PET-OMAD-S+D3(BJ) (machine-learned potential) predicts that CdMgZn3S2Te3 in Cm has a B0 of 56 GPa.
DFT-PBEsol gives VMnCd in I4mm, no. 107 a B0 of 156 GPa.
rVV10 gives SnPbSi2Se6 in P312, no. 149 a B0 of 25 GPa.
PET-OMAD-S+D3(BJ) (machine-learned potential) predicts that Ag8TeSe3 in P1, no. 1 (remark: doubtful: it relaxed to a cell whose proportions differ from the given one's by over 8%) has a B0 of 85 GPa.